First-principles data

Task: estimate the B3LYP-D4/C-PCM result for the first transition state in the aqueous cleavage of the Ge-O bond of GeH2(GeH3)-OH (a cluster model of germanium) by OH⁻ (3 further explicit waters, etchant at 1 mol/L, associative path; at this point: Ge-O forms and H transfer).
Answer: Ge–O distance to the leaving group 1.921 Å, abs(ν_imag) 802 cm⁻¹, r(Ge–O, forming) 2.423 Å and angle of the bond being formed to the leaving-group bond 174 degrees

Task: estimate the B3LYP-D4/C-PCM result for the first transition state of Ge-O bond breaking in the aqueous etching of GeO₂ by HF (modeled with the Ge(OH)₃-OGe(OH)₃ cluster) (6 further explicit waters, etchant at 1 mol/L, associative path; at this point: Ge-F forms).
Answer: Ge–O distance to the leaving group 1.771 Å, abs(ν_imag) 94 cm⁻¹, r(Ge–F, forming) 2.516 Å and angle of the bond being formed to the leaving-group bond 81 degrees